DFT results

NiGe(BO3)2 (No. 148) / r2SCAN+U / density 4.82 g/cm³ / energy above competing phases -12 meV/atom
LiBiS2 (R-3m) / r2SCAN / density 5.40 g/cm³ / energy above competing phases -5 meV/atom / cohesive energy 3.29 eV/atom